Computed values

When HfMnAs (Pnma, orthorhombic) is calculated with r²SCAN, the Drude plasma frequency is 2.49 eV, the root-mean-square Fermi velocity is 2.55 ×10⁵ m/s, the ρ·λ is 21.4 ×10⁻¹⁶ Ω m², the minimum plasma frequency is 2.42 eV, the largest principal value of ωp is 2.61 eV and the product of resistivity and electron mean free path along the most favourable axis is 20.5 ×10⁻¹⁶ Ω m².
We ran r²SCAN on Heusler TbAu2In (remark: metallic, and in good metals electrons carry most of the heat) and found that its ratio of bulk modulus to shear modulus is 4.33, its compressional wave velocity is 3.19 km s⁻¹, its transverse speed of sound is 1.34 km s⁻¹, its average speed of sound is 1.52 km s⁻¹, its characteristic Debye temperature Θ is 164 K and its minimum lattice thermal conductivity is 0.43 W m-1 K-1.
We ran r2SCAN+rVV10 on CaMgGeCl6 (P42nm, tetragonal) and found that its atomic volume is 25.1 A^3/atom.
We ran r²SCAN on Hf2V2Rh (I4/mmm, tetragonal) and found that its d ln M/d ln V is 3.66 and its B is 139 GPa.
When LiMn2(PO4)3 (P-1, triclinic) is calculated with r2SCAN+U, the n(Mn 3d) per atom summed over filled states is 4.7, the normalized first moment of the occupied Mn 3d projected density of states about the VBM is -4.17 eV, the n(P 3p) per atom summed over filled states is 1.0, the normalized first moment of the occupied P 3p projected density of states about the VBM is -5.13 eV, the n(O 2p) per atom summed over filled states is 5.0 and the normalized first moment of the occupied O 2p projected density of states about the VBM is -2.90 eV.
When Mn3CuAl4 (P4/mmm, tetragonal) is calculated with r²SCAN, the Cu-site Vzz is 0.94 ×10²¹ V/m², the asymmetry parameter η of the Cu EFG tensor is 0.00, the Cu quadrupolar coupling constant CQ (absolute value) is 4.99 MHz and the maximum copper nuclear quadrupole resonance (NQR) frequency is 2.49 MHz.
When Tl2AsHS4 (P1, triclinic) is calculated with r2SCAN+rVV10 shifted to the HSE06 gap, the refractive index (589 nm, 36° from c) is 2.71, the refractive index nearly perpendicular to (100) at a wavelength of 589 nm is 2.83 and the index of refraction at 22° to the b-axis for a wavelength of 589 nm is 2.91.
We ran r²SCAN on CuGe3As4 (Pmn21, orthorhombic) and found that its atomic volume is 22.4 A^3/atom.